ZrCoNiZn (F-43m)
functional: GGA-PBEsol
N(E) within ~0.2 eV of EF: 0.828 states/eV per atom
Fermi velocity averaged over the Fermi surface: 3.164 10⁵ m/s

FeB-type HfSi, external pressure of 5 GPa
functional: r2SCAN-L
N(E) within ~0.2 eV of EF: 0.213 states/eV per atom

V7Ir (I4/mmm, No. 139)
functional: PBEsol+SOC
N(E) within ~0.2 eV of EF: 0.900 states/eV per atom

V2Al (I4/mmm, No. 139)
functional: HSE
N(E) within ~0.2 eV of EF: 0.492 states/eV per atom
Fermi velocity averaged over the Fermi surface: 4.566 10⁵ m/s
arithmetic mean of the Voigt and Reuss shear moduli: 106.0 GPa
VRH Young's modulus: 262.3 GPa
second-order elastic constant C11: 286.9 GPa
second-order elastic constant C12: 134.3 GPa